Calculated properties

At the ωB97M-V//ωB97X-D3(BJ) level, the gas-phase dissociative electron attachment e⁻ + AlCl3(PMe3) → AlCl2(PMe3)⁻ + Cl (remark: not checked against measurements) shows a thermochemical threshold energy at 0 K of 3.92 eV. According to rev-vdW-DF2, N2H4(ads) → NH2NH(ads) + H(ads) on acetylacetonate-covered Ru(0001) (2.5 ligands/nm²) (1.59 nm² cell, acac: acetylacetonate) (remark: not checked against measurements) has a reaction energy (each species adsorbed separately) of 0.35 eV. According to DFT-PBEsol, the (5 5 -1) surface of NiAl (space group Pm-3m) (unreconstructed, vicinal to (110), lowest-energy edge termination in PBEsol at midway chemical potentials, whose least coordinated atom is Al with 7 neighbours, with 0.5 more Al atoms per period than the crystal and its terraces would have) (remark: not checked against measurements) has a work function of 4.69 eV. According to r2SCAN+rVV10, W(110) + 10.6 F/nm² (adsorbed on the bare surface) (cell area 0.85 nm²) has a mean Bader charge before the modification (surface W bonded to 1 F of the added atoms) of -0.07 e, a mean Bader charge after the modification (surface W bonded to 1 F of the added atoms) of 0.29 e, a mean length of the intact back bonds to W before the modification (surface W bonded to 1 F of the added atoms) of 2.717 Å and a mean length of the intact back bonds to W after the modification (surface W bonded to 1 F of the added atoms) of 2.702 Å. At the r2SCAN ΔSCF on r2SCAN+rVV10 geometries level, a C atom (in C8H11O2Si; bonded to 3 H and O; one of 2 alike) of the adsorbed product of the step O-H* + SiPh(OMe)3 → O-SiPh(OMe)2* + MeOH on hydroxylated monoclinic HfO2(-111), with 2.3 terminal OH and 2.3 bridging OH per nm² (coverage 0.76 per nm²) (remark: not checked against measurements; the product may have lower forms) shows a core-level C 1s binding-energy shift (relative to C bonded to 3 H and O in gaseous SiPh(OMe)3) of -1.18 eV, an initial-state part of the C 1s shift (relative to C bonded to 3 H and O in gaseous SiPh(OMe)3) of 0.14 eV and a final-state (screening) part of the C 1s shift (relative to C bonded to 3 H and O in gaseous SiPh(OMe)3) of -1.32 eV. At the RPBE//rev-vdW-DF2 level, the reaction Co(tmeda)Cl* + Al(CH3)2Cl2* → Co(tmeda)(CH3)Cl* + Al(CH3)Cl2* on Al/Co-terminated CoAl(110) (tmeda: tetramethylethylenediamine) (remark: this method puts whole depositions too far uphill; a bond is so stretched that an adsorbate may be little more than its pieces; a pose with a barely broken bond is lower) shows a reaction energy (each species adsorbed separately) of 0.88 eV. According to transition-state theory on ωB97M-V//r2SCAN+rVV10, bis(dimethylamino)dimethylsilane adsorbed on non-crystalline Al2O3 with 7.2 surface OH groups per square nanometer (supercell area of 1.11 nm²) (remark: not checked against measurements; one patch of a glass that a learned potential made; the slab has a lower form) has a Arrhenius activation energy of molecular desorption (250 °C) of 1.38 eV, a log10 of the rate constant of molecular desorption in s⁻¹ (150 °C) of 4.6, a log10 of the rate constant of molecular desorption in s⁻¹ (250 °C) of 7.8, a log10 of the rate constant of molecular desorption in s⁻¹ (350 °C) of 9.9 and a log10 of the rate constant of molecular desorption in s⁻¹ (450 °C) of 11.4. At the scalar-relativistic PBE0 level, an isolated system of one neutral carbon atom and one neutral titanium atom (most stable electronic state found within the spin-unrestricted approach) (remark: unlike r2SCAN's) shows a net number of unpaired spins (0.125 Å apart) of 2, a net number of unpaired spins (0.15 Å apart) of 2, a net number of unpaired spins (0.2 Å apart) of 2, a net number of unpaired spins (0.25 Å apart) of 2, a net number of unpaired spins (0.3 Å apart) of 2 and a net number of unpaired spins (0.35 Å apart) of 2. According to RPBE//r2SCAN+rVV10, the reaction Cu(PMe3)2* + 2 Cl* → Cu vacancy + CuCl2(PMe3)2(g) at a top Cu atom (originally bonded to 4 Cl) on (001)-oriented CuCl2 surface (cell area 1.67 nm²) (remark: not checked against measurements; a lower magnetic state may exist; a state may be metastable; a structure isn't fully relaxed; another spin state is close in energy; includes a change of distant moments; its electronic state is in doubt) has a desorption energy of the etch product of 0.04 eV. At the DFT-PBEsol level, HfO2 in the tetragonal P42/nmc phase with 6.25% cerium substitution on the cation sublattice (on a (111) polar-phase template at +1% epitaxial strain, in its own energetically favored orientation, one Hf30Ce2O64 quasirandom configuration) (remark: not checked against measurements; the tetragonal cell is distorted, and is tetragonal only on average) shows a mean optical permittivity of 5.29. At the BEEF-vdW on rescaled rev-vdW-DF2 geometries level, one iodine atom incorporated substitutionally on the titanium sublattice 4.2 Å beneath the C49-TiSi2(021) surface terminated by silicon (axes a < c < b) (remark: the same calculation in rev-vdW-DF2 missed its lab check on pure metals; the real surface would probably be partly covered by its own adatoms) shows a substitution energy (I taken from gaseous HI minus ½ H2, Ti returned to solid Ti) of 7.66 eV. According to DFT-r2SCAN, an O atom (bonded to 2 Ga and 1 Zn; to 1 In, 2 Ga and 1 Zn without the defect; 3.77 Å from the defect) at interstitial H (charge +1; as a hydroxyl; nearest metals Ga at 2.3 Å, In at 2.4 Å, Ga at 2.5 Å, Ga at 2.8 Å and In at 3.0 Å) in amorphous In-Ga-Zn-O (In:Ga:Zn = 2:1:1) (remark: such values missed their lab check; a learned potential made the glass; the sign means little, as η is near 1) has a quadrupole coupling C_Q of ¹⁷O of 2.97 MHz and a field-gradient asymmetry η of 0.98. According to DD-PBE0 on HSE06 geometries, Mg_Si in beta-trisilicon tetranitride (space group P63/m) (charge -1, spin 1/2, about Cs symmetry, nucleus: Si with 4 N at 1.72 to 1.74 Å, 1.74 Å from the atom with the most spin, mean of 2 alike) has a net spin on the atom (in its Voronoi cell) of 0.004 electrons. At the HSE06 (partly with r2SCAN force constants) + T-matrix and Boltzmann transport level, P_B in cubic boron monoarsenide (space group F-43m) (1×10²⁰ cm⁻³ of defects in the +2 charge state, neglecting phonon-carrier scattering) (remark: the same calculation in r2SCAN missed its lab check on dopants that give free carriers; from a small supercell, whose images affect the defect strongly) shows a reduction of the lattice thermal conductivity at 300 K of 81 % and an added thermal resistivity at 300 K of 2.6 m K/kW. According to LAK on r2SCAN geometries, an O atom (bonded to 2 In and 2 Zn; 2.77 Å from the defect) at interstitial H (charge -1; as H on metal; nearest metals In at 1.8 Å, In at 2.0 Å, Ga at 2.7 Å, Zn at 2.7 Å and Zn at 3.0 Å) in amorphous InGaZnO4 (a-InGaZnO4) (remark: such values missed their lab check; a learned potential made the glass; usually not the lowest form at this charge; includes a lasting rearrangement of the glass; the sign means little, as η is near 1) has a quadrupole coupling C_Q of ¹⁷O of -3.29 MHz. At the DFT-r2SCAN level, GaN (wurtzite), Gd content 16.7% of cation sites ((0001) film, biaxial strain ε = -3%, one quasi-random cation arrangement in a Ga40Gd8N48 cell) (remark: the same calculation in r2SCAN+rVV10 missed its lab check) shows an optical permittivity perpendicular to c of 5.74 and an optical permittivity along c of 6.03.